Calculated properties

GGA-PBEsol predicts that Ge_{Al} (next to 4 Ag and 8 Al) in monoclinic Ag6Al5 (Cm) (sublattice concentration 1/15) has a substitution energy of 0.36 eV.
HSE06 predicts that N_{O} in monoclinic BaBr2H4O2 (C2/c) (sublattice concentration 1/16) has a substitution energy of 4.45 eV.
r²SCAN gives Cd_{Sb} (4-fold site) in orthorhombic Cu2LaSb2 (Cmme) (sublattice concentration 1/12) a substitution energy of -0.09 eV.
GGA-PBEsol gives Nb_{Cu} in hexagonal CCuNS (P63mc) (sublattice concentration 1/8) a substitution energy of 2.48 eV.
HSE06 predicts that Pb substituting for Al in Cr3Al (Pm-3n) (1 in 8) (remark: doubtful: it includes the strain energy of another functional's geometry) has a substitution energy of 3.14 eV.
r²SCAN+D3(BJ)-ATM predicts that Ge_{Sn} in perovskite CdO3Sn (sublattice concentration 1/8) has a substitution energy of 0.60 eV.
PET-OMat-S+D3(BJ) (machine-learned potential) predicts that Ge_{Sb} (site 3 of 3) in trigonal Al5As3InSb3 (P3m1) (sublattice concentration 1/9) has a substitution energy of 0.53 eV.
r²SCAN+SOC gives Sn_{Sb} (4-fold site) in tetragonal GeNi4Sb3Y2 (P-4m2) (sublattice concentration 1/12) (remark: doubtful: it includes the strain energy of another functional's geometry) a substitution energy of 0.03 eV.
r²SCAN predicts that a B-on-Zn substitution in CdHg2ZnS4 (I-42m, no. 121) (1 in 4) has a substitution energy of 2.51 eV.
PET-OMat-S (machine-learned potential) predicts that Cu substituting for Ir in Zr3Ir (C2) (1 in 8) has a substitution energy of 1.94 eV.
WC gives As_{Sn} in tetragonal ordered Sn0.125Si0.875 (I-42m) (sublattice concentration 1/4) (remark: doubtful: it includes the strain energy of another functional's geometry) a substitution energy of 0.05 eV.
MACE-MPA-0 (machine-learned potential) predicts that Ag_{Ru} in tetragonal C2CaRhRu (I-4m2) (sublattice concentration 1/5) has a substitution energy of 2.24 eV.
GGA-PBEsol predicts that As substituting for Sn in Pt2Zn3Sn2 (P63/mmc) (1 in 12) has a substitution energy of 0.54 eV.
GGA-PBEsol gives Al_{Zn} in rhombohedral Hf2Rh4ScZn (R-3m) (sublattice concentration 1/4) a substitution energy of -0.62 eV.
OFR2 predicts that O_{N} in tetragonal NTa2Zr (P4/nmm) (sublattice concentration 1/8) (remark: doubtful: it includes the strain energy of another functional's geometry) has a substitution energy of -1.06 eV.
MACE-MPA-0 (machine-learned potential) predicts that Cl_{S} in trigonal ordered NbWS0.5Te3.5 (P3m1) (sublattice concentration 1/4) (remark: doubtful: it includes the strain energy of another functional's geometry) has a substitution energy of 0.71 eV.
GGA-PBEsol predicts that Cd substituting for Ag in LiAgAl2Se4 (I-42m) (1 in 5) has a substitution energy of 0.72 eV.
LDA gives Si_{As} in a sheet of AsInS3 (sublattice concentration 1/4) (remark: doubtful: it includes the strain energy of another functional's geometry) a substitution energy of -0.42 eV.
HSE06 gives K_{Sr} in tetragonal Al6SrZn2 (P4/mmm) (sublattice concentration 1/4) a substitution energy of 1.49 eV.
r²SCAN predicts that Cd_{Cu} in orthorhombic CuInTe2 (Pmn21) (sublattice concentration 1/8) (remark: doubtful) has a substitution energy of -0.05 eV.
HSE06 predicts that Cd_{Al} (site 3 of 5) in tetragonal Al12Ga3Zn (P4/mmm) (sublattice concentration 1/24) has a substitution energy of 0.48 eV.
r²SCAN+rVV10 gives Sn_{Cu} in stannite Cu2HgSiTe4 (I-42m) (sublattice concentration 1/8) a substitution energy of 1.91 eV.
LDA predicts that Ir_{Ta} in D022 Al3Ta (sublattice concentration 1/9) (remark: doubtful: it includes the strain energy of another functional's geometry) has a substitution energy of 0.09 eV.
GGA-PBEsol predicts that Si_{Ti} (site 1 of 2) in γ-O5Ti3 (C2/c) (sublattice concentration 1/12) has a substitution energy of 1.95 eV.